Calculated properties

CoNi12Rh3 [P4/mmm, no. 123] / r²SCAN / maximum ρλ over the transport axes: 8.28 ×10⁻¹⁶ Ω m² / charge-current spin polarization Pj: 26 %
FePd12Pt3 [P4/mmm] / r²SCAN / calculated Eg (with SOC): 0.00 eV